Formula	Symmetry	System	Functional	Remark	Result	lab value
MoCd7As16	I222	-	r²SCAN	-	bulk modulus 44 GPa	-
GaTaW8Se3S15	P-3m1	-	r²SCAN	-	volume 21.6 Å³/atom	-
V₃WO₈	No. 65	-	r²SCAN	-	shear modulus 115 GPa; Young's modulus 297 GPa	-
(201)-oriented Ni₃Sn surface	No. 59	without spin polarization	r²SCAN	-	work function 4.69 eV	-
PdPtHg2	Cmcm	-	r²SCAN	-	density 15.89 g/cm³; energy above competing phases 81 meV/atom; cohesive energy 2.76 eV/atom; states at Fermi level 0.41 per eV per atom	-
LaPt6	R-3m	-	r2SCAN+rVV10	-	density 16.91 g/cm³; energy above competing phases 52 meV/atom; cohesive energy 6.49 eV/atom; states at Fermi level 0.73 per eV per atom	-
TaNb2O6	Pbcn	-	r²SCAN	-	formation energy -2.77 eV/atom	-
V₃(PO₄)₂ (vanadium(II) phosphate)	No. 212	-	r2SCAN+U	-	shear modulus 91 GPa; Young's modulus 227 GPa	-
SrMnSi	P4/nmm	elements: metals	r2SCAN+rVV10	-	energy of the cheapest swap of two unlike atoms 3.24 eV	-
HfGeO4	I41/amd	-	HSE06	-	calculated least direct gap 6.29 eV; density 7.51 g/cm³	-
ReAu₅Bi₃Sb₃As₆	No. 147	-	r²SCAN	-	magnetic moment 0.00 μB/atom	-
Cr₄O₅F₂	No. 2	-	r2SCAN+U+rVV10	-	volume 10.4 Å³/atom	-
RbKSeO₃	No. 164	-	HSE06	-	calculated band gap 5.70 eV	-
NiCoTe₂	No. 164	-	r²SCAN	-	calculated band gap 0.00 eV	-
ZnSiAs₂ (zinc silicon arsenide)	No. 115	-	r²SCAN	-	calculated least direct gap 0.57 eV	ZnSiAs2 (I-42d): smallest direct gap 2.12 eV (300 K, reflectance spectra)
TlTaF6	R-3m	-	r²SCAN	-	mean surface energy of the equilibrium shape 0.11 J/m²; share of the equilibrium shape on its main form of face 57 %; flatness of the equilibrium shape 1; elongation of the equilibrium shape 1.09; sphericity of the equilibrium shape 0.91; formation energy of a 5 nm particle -3.188 eV per atom	-
SrNi₂Al₃	No. 63	-	r²SCAN	-	bulk modulus 91 GPa	-
SrIn₂SiSeS₅	No. 144	-	HSE06+D3	-	magnetic moment 0.00 μB/atom	-
(101)-oriented MgInGaTe₄ surface	No. 82	-	r2SCAN+rVV10	may be polar	surface energy 0.59 J/m2	-
CoGa5(BO3)6	P-1	-	r²SCAN	-	formation energy -2.26 eV/atom	-
Nb2NSe2	P63mc	-	r2SCAN+rVV10	-	density 7.02 g/cm³; energy above competing phases 98 meV/atom; cohesive energy 5.82 eV/atom; states at Fermi level 0.62 per eV per atom	-
Pd₂Ag₅Au₅	No. 12	-	r²SCAN	-	magnetic moment 0.00 μB/atom	-
phenakite-type LiGaGeO₄	-	-	r²SCAN	-	hole self-trapping energy 0.84 eV; depth of the self-trapped hole's level 2.07 eV	-
(310)-oriented Na₂(NH₃)H₂ surface	No. 8	-	r2SCAN+rVV10	-	surface energy 0.27 J/m2	-
Ba2CoSi	R3m	-	r²SCAN	-	calculated band gap 0.00 eV	-
CsY₂Ru₆Ge₄As₂	No. 139	-	r²SCAN	-	calculated band gap 0.00 eV	-
Li₄Ca₄Si₂S₅	No. 164	-	r²SCAN	-	formation energy -1.65 eV/atom	-
Mo₂Pd	No. 12	-	r²SCAN	-	formation energy 0.05 eV/atom	-
rocksalt silver(I) chloride	No. 225	neutral vacancy on the Ag sublattice	r2SCAN+rVV10	-	change of the net moment by a vacancy 0.00 μB	-
PtTi₁₅O₃₂	No. 115	-	r2SCAN, harmonic	-	lowest optical phonon at Γ (negative if imaginary) by r2SCAN 70 cm⁻¹; highest phonon at Γ without the LO shift by r2SCAN 826 cm⁻¹; lowest phonon among the waves that double the cell (negative if imaginary) by r2SCAN 50 cm⁻¹; most imaginary phonon (negative, or 0 if there is none) by r2SCAN 0 cm⁻¹; top of the phonon spectrum by r2SCAN 847 cm⁻¹; mean phonon frequency by r2SCAN 388 cm⁻¹	-
Li₂O₂ (lithium peroxide)	No. 189	-	r²SCAN	-	shear modulus 47 GPa; Young's modulus 119 GPa	-
(010)-oriented ScTa₃C₃ surface	No. 63	-	PBEsol	-	work function 3.80 eV	-